First-principles data

| Compound | System | Theory | Remark | Result |
|---|---|---|---|---|
| reduced-density amorphous InGaZnO<sub>4</sub> (ρ = 5.53 g cm⁻³) | O atom (neighbours In at 2.03 Å (which has 6 O), In at 2.04 Å (5 O), In at 2.19 Å (5 O)), non-defective cell, melt-quench realization 4, spectrum broadened by 1 eV, photon energies calibrated using the experimental ZnO peak | r²SCAN with half a core hole | such values missed their lab check; a learned potential made the glass | position of the 5th of 5 absorption peaks at the O K edge 545.0 eV |
| α-cristobalite SiO<sub>2</sub>(101) with 4.9 ≡Si-OH per nm² (one OH per surface Si bearing it) | etch step (*CH2)2(*O)SiF + HF(g) + HF(g) → (*CH2)(*O)SiF2 + *CH3 + HF(g) (HF breaking the Si-C back bond, with a second HF as the proton's relay; CH2 in place of two of the site's O neighbours), 1.63 nm² supercell | ωB97M-V//r²SCAN+rVV10 | not checked against measurements | pre-reaction coadsorption energy of both molecules, negative when bound -1.09 eV; energy of the separated products relative to the separated reactants -0.97 eV; ΔE from separated reactants to adsorbed products, prior to desorption -1.35 eV; desorption energy (E<sub>des</sub>) of the gas-phase product 0.37 eV |
| gaseous AcOEt | name: ethyl acetate | PBE0-D3(BJ)//ωB97X-D3(BJ) | not checked against measurements; not a one-electron transition, so may not be a spectrum's first strong band; the ion is at best metastable | anion VDE (anion is a weakly bound complex of fragments) 3.51 eV |
| m-HfO<sub>2</sub> | N incorporated on the O sublattice (NO), q = -1, 4-fold coordinated O site, host O–Hf bond lengths 2.14–2.25 Å | r2SCAN | such values missed their lab check | initial-state O 1s core-level binding-energy shift relative to the perfect crystal (single atom 2.6 Å from the defect center, lower value of the 2 inequivalent sites at that distance) -0.34 eV; initial-state O 1s core-level binding energy shift relative to the pristine crystal for an atom 2.6 Å from the defect center (higher value of 2 inequivalent site types at that distance) -0.27 eV; initial-state contribution to the O 1s XPS binding-energy shift from the pristine crystal, averaged over 2 atoms 2.7 Å from the defect centre -0.23 eV; initial-state O 1s core-level shift ΔE<sub>B</sub> with respect to the perfect crystal for the atom at 2.8 Å from the defect centre -0.24 eV; initial-state contribution to the O 1s XPS binding-energy shift from the pristine crystal, averaged over 3 atoms 3.0 Å from the defect centre -0.21 eV; initial-state O 1s core-level shift ΔE<sub>B</sub> with respect to the perfect crystal for the atom at 3.3 Å from the defect centre -0.23 eV |
| single Ru adatom at an A step (with a square microfacet), with In in every third site of its edge, of Ru(0001) | - | PBEsol | the same calculation in r2SCAN+rVV10 missed its lab check on barriers; the adatom is metastable, as it's lower once it enters or rearranges the surface; the added element's arrangement is assumed | E<sub>d</sub> on the upper terrace (hop mechanism) 0.873 eV; migration barrier along the step bottom, by hopping 1.662 eV; step-descent barrier by hopping, from the upper step edge 1.102 eV; Ehrlich-Schwoebel (ES) barrier, hopping mechanism, as descent saddle minus terrace saddle 0.546 eV; downhill exchange barrier at the step, from the upper edge 0.510 eV; Ehrlich-Schwoebel (ES) barrier, exchange mechanism, as descent saddle minus terrace saddle -0.045 eV |
| Cu substituting for Si at the Σ19 (331)[1-10] symmetric tilt grain boundary in diamond-cubic Si | substituting on the most compressed Si site, charge 0, one solute atom per 0.97 nm² | r2SCAN | not checked against measurements | impurity segregation energy with respect to the substitutional position in bulk Si (negative = attractive) -0.22 eV |